Within PBE0-D3(BJ)/SMD//B3LYP-D4, aqueous Ta-O scission with H₃PO₄ as the etching species (TaO(OH)₂-OTaO(OH)₂ cluster for Ta₂O₅) (no explicit water beyond the model, etchant concentration 1 mol·L⁻¹, initial binding of the new group at the metal) (remark: this method missed its lab check; includes the metal's uptake of water; the metal may hold too few waters; forms with a further bridge, which can be much lower, were left out) is found to have a G_rel of the reactant complex (RC) at 25 °C, with the infinitely separated reactants set to zero of -24.4 kJ/mol, a ΔG of TS1 for Ta-O bond formation at 25 °C with respect to the separate reactants of -17.7 kJ/mol, a free energy of intermediate 1 (bond not yet cleaved, new ligand other than water bound to the metal) at 25 °C with respect to the separated reactants of -57.2 kJ/mol, a G(TS2) − ΣG(isolated reactants) for the Ta–O bond-forming step at 25 °C of -40.1 kJ/mol, a ΔG(separated reactants → Int2) at 25 °C, with the bond still intact and a new ligand other than water on the metal of -74.8 kJ/mol and a G_rel of the 3rd TS (Ta-O bond-breaking step, T = 25 °C, zero at isolated reactants) of -13.3 kJ/mol.
the cleavage of the Sn–O bond by aqueous OH⁻ in the Sn(OH)-OSnOH cluster model of SnO (3 more waters included explicitly, 1 mol dm⁻³ etchant, proceeds by hydrolysis) was studied in r²SCAN-D4/SMD//B3LYP-D4 (remark: this method missed its lab check; includes the metal's uptake of water; the metal may hold too few waters; forms with a further bridge, which can be much lower, were left out), where its G_rel of the reactant complex (RC) at 25 °C, with the infinitely separated reactants set to zero equals -108.2 kJ/mol and its Gibbs free energy of the product complex relative to the separated reactants at 25 °C equals -93.0 kJ/mol.
the aqueous cleavage of the Si-O bond of Si(OH)2-O in the ring Si(OH)2O(SiH2O)4 (a cluster model of SiO2) by HF with HCl (3 more waters included explicitly, 1 mol dm⁻³ etchant with its components already associated, proceeds associatively) was studied in ωB97M-V/C-PCM//B3LYP-D4 (remark: this method missed its lab check), where its G_rel of the reactant complex (RC) at 25 °C, with the infinitely separated reactants set to zero equals 16.7 kJ/mol, its Gibbs free energy difference ΔG at 25 °C of transition state 1 (Si-F formation accompanied by H transfer) with respect to the sum of the isolated reactants equals 65.7 kJ/mol, its relative free energy ΔG of the adduct IM1 at 25 °C (separated reactants taken as zero) equals 46.3 kJ/mol, its ΔG(IM2) relative to isolated reactants (adduct, T = 25 °C) equals 32.4 kJ/mol, its G_rel of the 3rd TS (Si-O bond-breaking step, T = 25 °C, zero at isolated reactants) equals 36.2 kJ/mol and its Gibbs free energy of the product complex relative to the separated reactants at 25 °C equals 0.3 kJ/mol.
Within r²SCAN-D4/SMD//B3LYP-D4, the aqueous cleavage of the Ge-O bond of Ge(OH)F2-OSiH3 (a cluster model of SiGe's oxide) by F⁻ (3 further explicit waters, etchant at 1 mol/L, associative path) (remark: this method missed its lab check) is found to have a G_rel of the reactant complex (RC) at 25 °C, with the infinitely separated reactants set to zero of 8.7 kJ/mol, a ΔG of TS1 for Ge-O bond formation at 25 °C with respect to the separate reactants of 9.1 kJ/mol, a relative free energy ΔG of the adduct IM1 at 25 °C (separated reactants taken as zero) of -24.5 kJ/mol, a ΔG(IM2) relative to isolated reactants (adduct, T = 25 °C) of -37.2 kJ/mol, a ΔG(TS3) vs. separated reactants (Ge–F formation, H transfer, 25 °C) of -11.6 kJ/mol and an Int3 adduct free energy vs. free reactants (25 °C) of -21.5 kJ/mol.
the tin silicate model compound SiF₃-OSn(OH)₃ undergoing Si–O cleavage by HF in aqueous medium (associative attack at 1 molar etchant, with 3 more water molecules included explicitly) was studied in PBE0-D3(BJ)/SMD//B3LYP-D4 (remark: this method missed its lab check; includes the metal's uptake of water; the metal may hold too few waters; forms with a further bridge, which can be much lower, were left out), where its G_rel of the reactant complex (RC) at 25 °C, with the infinitely separated reactants set to zero equals -32.5 kJ/mol, its Gibbs free energy difference ΔG at 25 °C of transition state 1 (Si-F formation accompanied by H transfer) with respect to the sum of the isolated reactants equals -10.1 kJ/mol, its relative free energy ΔG of the adduct IM1 at 25 °C (separated reactants taken as zero) equals -31.3 kJ/mol, its relative Gibbs energy of TS2 (2 H transfers, 25 °C, separated reactants = 0) equals -16.1 kJ/mol, its ΔG(IM2) relative to isolated reactants (adduct, T = 25 °C) equals -24.8 kJ/mol and its Gibbs energy ΔG of transition state 3 (silicon–oxygen bond formation) at 25 °C with respect to the reactants at infinite separation equals -13.2 kJ/mol.
the aqueous Si(OH)₃-OSi(NH₂)₃ + HF + H₃O⁺ reaction (Si–O cleavage, silicon oxynitride cluster model) (3 more waters included explicitly, 1 mol dm⁻³ etchant with its components already associated, proceeds associatively) was studied in LC-ωPBE-D3(BJ)/SMD//B3LYP-D4 (remark: this method missed its lab check), where its G_rel of the reactant complex (RC) at 25 °C, with the infinitely separated reactants set to zero equals -37.8 kJ/mol, its ΔG of TS1 for Si-F bond formation at 25 °C with respect to the separate reactants equals -3.4 kJ/mol, its free energy of the adduct intermediate relative to the isolated reactants at 25 °C equals -36.8 kJ/mol, its free energy of the second transition state (Si–O bond breaking and hydrogen transfer) with respect to the isolated reactants at 25 °C equals -8.8 kJ/mol and its Gibbs free energy of the product complex relative to the separated reactants at 25 °C equals -40.3 kJ/mol.
the aqueous cleavage of the Si-N bond of Si(OH)3-NHSiH3 (a cluster model of silicon nitride) by acid hydrolysis with H3O⁺ (4 further explicit waters, etchant at 1 mol/L, associative path) was studied in r²SCAN-D4/SMD//B3LYP-D4 (remark: this method missed its lab check), where its G_rel of the reactant complex (RC) at 25 °C, with the infinitely separated reactants set to zero equals 15.4 kJ/mol, its ΔG of TS1 for Si-O bond formation at 25 °C with respect to the separate reactants equals 32.3 kJ/mol, its relative free energy ΔG of the adduct IM1 at 25 °C (separated reactants taken as zero) equals 9.4 kJ/mol, its ΔG(IM2) relative to isolated reactants (adduct, T = 25 °C) equals 21.7 kJ/mol, its G_rel of the 3rd TS (Si-N bond-breaking step, T = 25 °C, zero at isolated reactants) equals 26.6 kJ/mol and its Gibbs free energy of the product complex relative to the separated reactants at 25 °C equals -39.1 kJ/mol.
Within DLPNO-CCSD(T)/CBS//B3LYP-D4 plus ωB97M-V/SMD solvation, the Si-Cl cleavage reaction between the OH⁻ anion and halogen-etched silicon in aqueous media (cluster model: Si(SiH₃)₃-Cl) (reactants plus 2 explicit H2O, etchant conc. 1 M, direct non-adduct route) (remark: this method missed its lab check) is found to have a G_rel of the reactant complex (RC) at 25 °C, with the infinitely separated reactants set to zero of 34.6 kJ/mol and a Gibbs free energy of the product complex relative to the separated reactants at 25 °C of -84.2 kJ/mol.